Computed values

- monoclinic Fe2Cu4Al5In3 [C2]: PET-OMat-S (machine-learned potential) shear modulus (Hill average) 43.75 GPa, Young's modulus (Hill average) 114.0 GPa, highest zone-centre vibration of the computed cell 368.0 cm⁻¹, energy of mixing from FeCu2Al4 and FeCu2In4 in the I4/mmm structure 62.14 meV/atom, Poisson's ratio (Hill average) 0.302, longitudinal speed of sound in a polycrystal 4.938 km/s
- monoclinic CoRhNi2Cu3 [P21/m]: PET-OMat-S (machine-learned potential) shear modulus (Hill average) 72.88 GPa, Young's modulus (Hill average) 188.3 GPa, highest zone-centre vibration of the computed cell 279.4 cm⁻¹, energy of mixing from Co2Ni2Cu3 and Rh2Ni2Cu3 in the R-3m structure -2.980 meV/atom, Poisson's ratio (Hill average) 0.292, longitudinal speed of sound in a polycrystal 5.119 km/s